Calculated properties

gaseous YCl2I, name: dichloroiodoyttrium by ωB97M-V//ωB97X-D3(BJ) → Y 4d component of the MO hosting the attached electron after geometry relaxation of the anion 41 %, Y 5s component of the MO hosting the attached electron after geometry relaxation of the anion 40 %, fraction of the relaxed anion's excess-electron orbital outside the occupied free-atom shells 18 %, excess-electron orbital RMS radius (optimised anion) 2.1 Å
gaseous Y(SH), name: (sulfanyl)yttrium by ωB97M-V//ωB97X-D3(BJ) → Y 4d component of the MO hosting the attached electron after geometry relaxation of the anion 76 %, fraction of the relaxed anion's excess-electron orbital outside the occupied free-atom shells 21 %, excess-electron orbital RMS radius (optimised anion) 1.9 Å